Crystal, Space group, Functional, Bulk modulus [GPa]
NaCd2GaO4, I-42m, MACE-MPA-0 (machine-learned potential), 78